When a Ga atom (bonded to 4 O; 3.29 Å from the defect) at an O vacancy (charge 0; the missing O was bonded to 1 In and 2 Zn; nearest metals In at 1.7 Å, Zn at 1.7 Å, Zn at 2.9 Å, Ga at 3.1 Å and Ga at 3.3 Å) in low-density a-InGaZnO$_4$ (ρ = 5.24 g/cm³) is calculated with HSE06 on r²SCAN geometries (remark: such values missed their lab check; a learned potential made the glass), the ⁷¹Ga QCC (C_Q) is -9.9 MHz. We ran LAK on r²SCAN geometries on a Ga atom (bonded to 4 O; 3.51 Å from the defect) at an O vacancy holding two H (charge +2; as one H on metal and a hydroxyl; the missing O was bonded to 3 Ga; nearest metals Ga at 1.8 Å, Ga at 1.8 Å, Ga at 2.6 Å, Ga at 3.1 Å and Ga at 3.5 Å) in am-Ga$_2$O$_3$ (remark: such values missed their lab check; a learned potential made the glass) and found that its ⁷¹Ga QCC (C_Q) is 15.8 MHz. When a Ga atom (bonded to 4 O; 3.25 Å from the defect) at an O vacancy (charge +2; the missing O was bonded to 2 In and 1 Ga; nearest metals Ga at 2.0 Å, Ga at 2.4 Å, In at 2.4 Å, In at 3.0 Å and Ga at 3.0 Å) in amorphous InGaZnO_x (In/Ga/Zn molar ratio 1/3/2) is calculated with r2SCAN meta-GGA (remark: such values missed their lab check; a learned potential made the glass; includes a lasting rearrangement of the glass), the ⁷¹Ga QCC (C_Q) is 26.6 MHz and the electric field gradient asymmetry parameter is 0.77.